First-principles data

model native oxide of W: a-WO$_{3}$, 4.1 OH nm⁻², reaction O-H* + Hf(NMe2)4 → O-Hf(NMe2)3* + HNMe2 (Hf(NMe2)4 = tetrakis(dimethylamido)hafnium) at a full inhibitor layer of (dimethylamino)trimethylsilane (bound by SiMe3(NMe2) + H* → SiC3H9* + C2H7N; 2.7 per nm²), less one molecule per cell,, 1.46 nm² supercell, gas pressure 10 Pa; transition-state theory on r2SCAN+rVV10 (remark: not checked against measurements; from a constrained structure, not a true saddle; may be too low, as electrons probably enter the slab's coarsely sampled conduction band; one patch of a glass that a learned potential made; the top may be a constrained point on the way into the layer; with estimated vibrations); Arrhenius activation energy for reaction from the adsorbed state (250 °C): 1.38 eV; log10 of the frequency factor for reaction of the adsorbed molecule in s⁻¹ at 250 °C: 9.6; log10 of the forward rate constant from the adsorbed state (s⁻¹) at 250 °C: -3.8; log10 of the rate constant of the reverse reaction in s⁻¹ at 250 °C: 4.6; log10 of the probability of reaction per gas-surface collision at 250 °C: -16.6